Computed values

At the optB86b-vdW on r2SCAN geometries level, Fe in solid solution in Ta2C in P-3m1, trigonal (chemical potentials bounded by the elemental phases or spontaneous vacancy formation, competing compounds not considered) (remark: the same calculation in r2SCAN missed its lab check) shows a Ta-rich equilibrium activation enthalpy of diffusion via V_Ta, with its most stable site as the zero of energy of 7.75 eV and a C-rich equilibrium activation enthalpy of diffusion via V_Ta, with its most stable site as the zero of energy of 6.75 eV. According to r²SCAN, dissolved Sb in TaC in Fm-3m (rich limits set by the pure elements or spontaneous vacancies, ignoring other compounds) (remark: this method missed its lab check) has a Ta-rich equilibrium activation enthalpy of diffusion via V_Ta, with its most stable site as the zero of energy of 7.67 eV and a C-rich equilibrium activation enthalpy of diffusion via V_Ta, with its most stable site as the zero of energy of 7.04 eV.